clean Cu(111) surface, H2 adsorbed on a full inhibitor layer of thiophene (bound by thiophene → C4H3S* + ½ H2; 4.7 per nm²), simulation cell cross-section 1.48 nm²
functional: transition-state theory on optB88-vdW//r2SCAN+rVV10
remark: r2SCAN+rVV10 missed its lab check on layers' densities and losses
decadic logarithm of the molecular desorption rate constant in s⁻¹ at 150 °C: 12.5
decadic logarithm of the molecular desorption rate constant in s⁻¹ at 250 °C: 12.5
decadic logarithm of the molecular desorption rate constant in s⁻¹ at 350 °C: 12.4
decadic logarithm of the molecular desorption rate constant in s⁻¹ at 450 °C: 12.4

amorphous HfO2 with 6.7 OH per nm², reaction O-H* + HfCl4 → O-HfCl3* + HCl at a full inhibitor layer of 1,2-ethanedithiol (bound by ethanedithiol + OH* → C2H5S2* + H2O; 3.3 per nm²), less one molecule per cell,, 1.19 nm² cell
functional: r2SCAN+rVV10
remark: not checked against measurements; one patch of a glass that a learned potential made
reaction energy to the fully separated products, referenced to the separated reactants: -0.53 eV

amorphous SiO2 with 4.1 OH per nm², reaction O-H* + Mo(MeCp)(CO)2(NO) → O-Mo(CO)2(NO)* + MeCpH (Mo(MeCp)(CO)2(NO) = dicarbonyl(methylcyclopentadienyl)(nitrosyl)molybdenum) at a full inhibitor layer of acetic acid (bound by AcOH + OH* → C2H3O2* + H2O; 3.4 per nm²), less one molecule per cell,, 1.45 nm² cell
functional: rev-vdW-DF2//r2SCAN+rVV10
remark: not checked against measurements; a higher saddle may lie on the way; an unconfirmed saddle; one patch of a glass that a learned potential made; the slab has a lower form
apparent activation energy relative to the separated reactants: 0.96 eV
activation barrier from the adsorbed state: 1.59 eV
change in transition-state energy due to the inhibitor (inhibited − uninhibited, most favorable site on each): 0.18 eV

Ru(0001) surface with a full monolayer of hydrogen adsorbed at fcc sites, bis(cyclopentadienyl)ruthenium adsorbed, simulation cell cross-section 1.01 nm²
functional: r2SCAN+rVV10
remark: not checked against measurements
adsorption energy of the intact molecule, negative when bound: -0.63 eV

clean W(110) surface, reaction MoO2Br2 → MoO2Br* + Br* at a full inhibitor layer of aniline (bound by aniline → C6H6N* + ½ H2; 2.7 per nm²), less one molecule per cell,, cell footprint 1.48 nm², gas pressure set to 10 Pa
functional: transition-state theory on r2SCAN+rVV10
remark: not checked against measurements; with estimated vibrations
Arrhenius activation energy of the reaction from the adsorbed state at 400 °C: 0.35 eV
log10(ν / s⁻¹) of the reaction out of the adsorbed state at 400 °C: 13.2
log10 k_fwd (k_fwd in s⁻¹, adsorbed reactant) at 400 °C: 10.6
log10(k_−1/s⁻¹) for the reverse step at 400 °C: 11.3
log10(forward TOF / s⁻¹) at 400 °C, without the back reaction: 4.1

amorphous Si3N4 surface with 4.3 NH2 nm⁻² and 4.3 NH nm⁻², reaction N-H* + Hf(NMe2)4 → N-Hf(NMe2)3* + HNMe2 (Hf(NMe2)4 = tetrakis(dimethylamido)hafnium) at a full inhibitor layer of phenol (bound by phenol → C6H5O* + H*; 1.7 per nm²), simulation cell cross-section 1.16 nm²
functional: r2SCAN+rVV10
remark: one patch of a glass that a learned potential made; the slab has a lower form
qB(reacting H, TS) from Bader charge analysis: 0.47 e
qB(reacting Hf, TS) from Bader charge analysis: 2.46 e

bare TiN(100), reaction Mo(CO)6 → Mo(CO)5* + CO* at a full inhibitor layer of butylamine (bound by BuNH2 → C4H10N* + ½ H2; 5.6 per nm²), 1.78 nm² cell, gas at 10 Pa
functional: transition-state theory on rev-vdW-DF2//r2SCAN+rVV10
remark: not checked against measurements; from a constrained structure, not a true saddle; its electronic state is in doubt; the final products' energy is unknown; with estimated vibrations
log10 of the site-normalized net reaction rate in s⁻¹ at 150 °C, with competing channels neglected: -50.6
log10 of the site-normalized net reaction rate in s⁻¹ at 250 °C, with competing channels neglected: -41.3
log10 of the site-normalized net reaction rate in s⁻¹ at 350 °C, with competing channels neglected: -35.0

(0001)-oriented wurtzite ZnO with a hydroxyl-terminated surface carrying 5.6 bridged OH groups/nm², reaction Ru(EtCp)2 → Ru(EtCp)* + EtCp* (Ru(EtCp)2 = bis(ethylcyclopentadienyl)ruthenium), simulation cell cross-section 1.08 nm²
functional: optB88-vdW//r2SCAN+rVV10
remark: r2SCAN+rVV10 missed its lab check on barriers; crowded by its periodic images; the polar slab has an unscreened field; the saddle covers only part of the step
activation barrier from the adsorbed state: 1.54 eV
apparent activation energy relative to the separated reactants: 0.34 eV

Si(110), with one H on each top Si atom, reaction Si-H* + Hf(MeCp)2Me(OMe) → Si-Hf(MeCp)2Me* + MeOH (Hf(MeCp)2Me(OMe) = methoxo(methyl)bis(methylcyclopentadienyl)hafnium), 1.25 nm² cell
functional: HSE06-D3(BJ)//r2SCAN+rVV10
remark: not checked against measurements
reaction energy with the products still adsorbed, referenced to the separated reactants: 0.96 eV
reaction energy to the fully separated products, referenced to the separated reactants: 1.35 eV
reaction energy including product desorption, relative to the separated reactants, with the surface annealed: 0.94 eV
desorption energy of the gaseous by-product: 0.39 eV

bare Si-Co-Si-terminated CoSi2(111) surface, reaction [C6H5N]H* + Hf(NMe2)4 → [C6H5N]Hf(NMe2)3* + HNMe2 (Hf(NMe2)4 = tetrakis(dimethylamido)hafnium) at a full inhibitor layer of aniline (bound by aniline → C6H6N* + H*; 3.6 per nm²), less one molecule per cell,, simulation cell cross-section 1.10 nm²
functional: rev-vdW-DF2//r2SCAN+rVV10
remark: not checked against measurements
reaction energy to the fully separated products, referenced to the separated reactants: 0.21 eV

clean Mo(110) surface, reaction [C6H6N]* + Si(OH)(OtBu)3 → OH* + [C6H6N]Si(OtBu)3* (Si(OH)(OtBu)3 = tris(tert-butoxy)(hydroxy)silane) at a full inhibitor layer of aniline (bound by aniline → C6H6N* + ½ H2; 2.6 per nm²), cell footprint 1.54 nm², gas pressure set to 10 Pa
functional: transition-state theory on rev-vdW-DF2//r2SCAN+rVV10
remark: not checked against measurements; the product can fall back, so it assumes a further step that takes 1 s; with estimated vibrations
log10 of the site-normalized net reaction rate in s⁻¹ at 150 °C, with competing channels neglected: -23.2
log10 of the site-normalized net reaction rate in s⁻¹ at 250 °C, with competing channels neglected: -19.5
log10 of the site-normalized net reaction rate in s⁻¹ at 350 °C, with competing channels neglected: -18.1

amorphous Al2O3 with 7.2 OH per nm², reaction [C6H6N]* + GaCl3 → Cl* + [C6H6N]GaCl2 at a full inhibitor layer of aniline (bound by aniline + OH* → C6H6N* + H2O; 4.5 per nm²), less one molecule per cell,, 1.11 nm² cell
functional: ωB97M-V//r2SCAN+rVV10
remark: not checked against measurements; from a constrained structure, not a true saddle; one patch of a glass that a learned potential made; the slab has a lower form
apparent activation energy relative to the separated reactants: -0.49 eV
activation barrier from the adsorbed state: 0.78 eV